{"compound": "monoclinic Rb2TaBr4F2", "space_group": "#12", "method": "r²SCAN+rVV10", "absolute value of the nuclear quadrupole coupling constant of tantalum [MHz]": 1916, "maximum tantalum nuclear quadrupole resonance (NQR) frequency [MHz]": 410, "EFG tensor eigenvalue Vzz for F [×10²¹ V/m²]": 1.94, "EFG asymmetry parameter η at the F site": 0.23}
{"compound": "Sr4CuMn2O9", "space_group": "P1", "method": "r²SCAN+U", "Bader partial charge averaged over Sr sites [e]": 1.61, "Bader partial charge averaged over Cu sites [e]": 1.06, "Bader partial charge averaged over Mn sites [e]": 1.94, "Bader partial charge averaged over O sites [e]": -1.27}
{"compound": "orthorhombic ZrNbSb", "space_group": "#62", "method": "DFT-r2SCAN", "4d orbital population per Zr atom (occupied states)": 3.2, "occupied Zr 4d band center relative to the Fermi level [eV]": -2.30, "4d orbital population per Nb atom (occupied states)": 4.5, "occupied Nb 4d band center relative to the Fermi level [eV]": -2.24, "5s orbital population per Sb atom (occupied states)": 1.4, "occupied Sb 5s band center relative to the Fermi level [eV]": -10.78}
{"compound": "triclinic PdPaF6", "space_group": "#2", "method": "r²SCAN+rVV10", "formation energy relative to the convex hull [meV/atom]": 130, "cohesive energy [eV/atom]": 5.25, "density [g cm⁻³]": 6.38, "formation energy per atom including spin-orbit coupling [eV/atom]": -3.183}
{"compound": "orthorhombic CaGeS2", "space_group": "#26", "method": "DFT-r2SCAN", "shortest Ge–S distance [Å]": 2.30, "shortest Ca–S distance [Å]": 2.85}
{"compound": "tetragonal DyNi2Ge2", "space_group": "#139", "method": "DFT-r2SCAN", "modulus of elasticity in shear [GPa]": 54.8, "Young's modulus of elasticity [GPa]": 144, "Poisson's ratio": 0.32, "density [g cm⁻³]": 8.93, "incompressibility K [GPa]": 132, "universal anisotropy index A^U": 0.20}
{"compound": "Ti3O", "space_group": "Cmmm", "method": "DFT-r2SCAN", "remark": "metallic, and in good metals electrons carry most of the heat", "electron thermal conductivity ke at 300 K (WF law) [W/(m·K)]": 30, "Pugh's ratio B/G": 1.54, "longitudinal acoustic velocity [km s⁻¹]": 7.68, "transverse sound velocity [km s⁻¹]": 4.53, "Debye sound velocity vD [km s⁻¹]": 5.02, "Debye temperature θD [K]": 630, "minimum lattice contribution to the thermal conductivity [W/(m·K)]": 1.7}
{"compound": "monoclinic Zr4Fe2Al5", "space_group": "#10", "method": "DFT-r2SCAN", "Bader partial charge averaged over Zr sites [e]": 1.20, "Bader partial charge averaged over Fe sites [e]": -1.30, "Bader partial charge averaged over Al sites [e]": -0.44}
{"compound": "monoclinic KCaHgCl5", "space_group": "#15", "method": "r²SCAN+rVV10", "calculated lowest direct energy gap with spin–orbit effects [eV]": 3.42}
{"compound": "tetragonal MoRh3Ga2", "space_group": "#123", "method": "DFT-r2SCAN", "EFG tensor eigenvalue Vzz for Mo [×10²¹ V/m²]": 3.09, "EFG asymmetry parameter η at the Mo site": 0.00, "absolute value of the nuclear quadrupole coupling constant of molybdenum [MHz]": 1.64, "maximum molybdenum nuclear quadrupole resonance (NQR) frequency [MHz]": 0.493, "EFG tensor eigenvalue Vzz for Ga [×10²¹ V/m²]": -1.79, "EFG asymmetry parameter η at the Ga site": 0.00}
{"compound": "orthorhombic BaIn2Te2S2", "space_group": "#66", "method": "r²SCAN+rVV10", "5p orbital population per Ba atom (occupied states)": 6.0, "occupied Ba 5p band center relative to the valence band maximum [eV]": -12.51, "5s orbital population per In atom (occupied states)": 1.0, "occupied In 5s band center relative to the valence band maximum [eV]": -5.53, "5p orbital population per In atom (occupied states)": 1.6, "5s orbital population per Te atom (occupied states)": 1.7}
{"compound": "orthorhombic W3Mo5", "space_group": "#65", "method": "DFT-r2SCAN", "CIE L*": 80, "a* value": 0.00, "colour coordinate b*": -1, "C*ab": 1}
{"compound": "BaSrCa2S4", "space_group": "Imma", "method": "r²SCAN+rVV10", "bulk modulus K [GPa]": 56}
{"compound": "hexagonal Ti10In3Sb3", "space_group": "#189", "method": "DFT-r2SCAN", "average Bader volume per Ti atom [Å^3]": 13.5, "average Bader volume per In atom [Å^3]": 26.5, "average Bader volume per Sb atom [Å^3]": 29.1}
{"compound": "triclinic AlPSeS3", "space_group": "#1", "method": "DFT-r2SCAN", "valence-band separation Ev1 − Ev2 [eV]": 0.51}
{"compound": "Sc5Ga2Sb", "space_group": "I4/mcm", "method": "DFT-r2SCAN", "formation energy from the elements [eV/atom]": -0.7}
{"compound": "triclinic C12H8BrClN2O4", "space_group": "#2", "method": "r²SCAN+rVV10", "shortest C–Cl distance [Å]": 1.73, "shortest C–Br distance [Å]": 1.90}
{"compound": "hexagonal Zr4C2BiP", "space_group": "#187", "method": "DFT-r2SCAN", "EFG tensor eigenvalue Vzz for C [×10²¹ V/m²]": 0.21, "EFG asymmetry parameter η at the C site": 0.00, "EFG tensor eigenvalue Vzz for Bi [×10²¹ V/m²]": -61.8, "EFG asymmetry parameter η at the Bi site": 0.00, "absolute value of the nuclear quadrupole coupling constant of bismuth [MHz]": 630, "maximum bismuth nuclear quadrupole resonance (NQR) frequency [MHz]": 105}
{"compound": "monoclinic Ba6P3ICl2", "space_group": "#12", "method": "r²SCAN+rVV10", "5p orbital population per Ba atom (occupied states)": 6.0, "occupied Ba 5p band center relative to the valence band maximum [eV]": -12.77, "3p orbital population per P atom (occupied states)": 5.0, "occupied P 3p band center relative to the valence band maximum [eV]": -0.34, "5p orbital population per I atom (occupied states)": 5.7, "occupied I 5p band center relative to the valence band maximum [eV]": -3.74}
{"compound": "tetragonal YMg2CBi", "space_group": "#123", "method": "DFT-r2SCAN", "reflectivity (450 nm) [%]": 48, "reflectivity (550 nm) [%]": 49, "reflectivity (633 nm) [%]": 47, "reflectivity (650 nm) [%]": 46}
{"compound": "hexagonal Y2IrGa3", "space_group": "#194", "method": "DFT-r2SCAN", "net spin moment with SOC [μB per formula unit]": 0.22}
{"compound": "Sr4NiRuO8", "space_group": "Cmmm", "method": "r²SCAN+U", "Pugh's ratio B/G": 1.96, "longitudinal acoustic velocity [km s⁻¹]": 6.15, "transverse sound velocity [km s⁻¹]": 3.39, "Debye sound velocity vD [km s⁻¹]": 3.77, "Debye temperature θD [K]": 473, "minimum lattice contribution to the thermal conductivity [W/(m·K)]": 1.3}
{"compound": "Ru2CuAl3", "space_group": "Cmmm", "method": "DFT-r2SCAN", "CIE L*": 75, "a* value": -1, "colour coordinate b*": 8, "C*ab": 8}
{"compound": "tetragonal NiTaO4", "space_group": "#109", "method": "r²SCAN+U", "in-plane (ab) hole effective mass [mₑ]": 2.0, "m*h,∥c [mₑ]": 2.4}